First-principles data

We ran r2SCAN+U on CdMn2Cl6 [Pnnm] and found that its crystallographic density D_x is 3.42 g cm⁻³ and its formation energy with respect to competing phases is 19 meV per atom.
When AcAl2Sn2 [I4/mmm] is calculated with DFT-r2SCAN, the crystallographic density D_x is 6.45 g cm⁻³, the formation energy with respect to competing phases is 155 meV per atom, the cohesive energy is 3.69 eV per atom and the density of states at the Fermi level is 0.52 per eV per atom.
We ran DFT-r2SCAN on Ca3SiO [Pnma] and found that its crystallographic density D_x is 2.63 g cm⁻³ and its cohesive energy is 4.39 eV per atom.
When NiGeSe [Pca21] is calculated with DFT-r2SCAN, the crystallographic density D_x is 7.16 g cm⁻³, the cohesive energy is 3.99 eV per atom and the density of states at the Fermi level is 0.05 per eV per atom.